With r2SCAN+SOC, we obtain for AlFeGa (P42/mmc) (remark: not the ground state) a near-Fermi-level density of states (DOS, window half-width ≈ 0.2 eV) of 0.341 states/eV per atom, a highest spin moment of any atom of 1.744 Bohr magnetons and a maximum on-site orbital magnetic moment (absolute value) of 0.037 Bohr magnetons.
With TM, we obtain for AuGa2Zn (Cmcm) a near-Fermi-level density of states (DOS, window half-width ≈ 0.2 eV) of 0.266 states/eV per atom.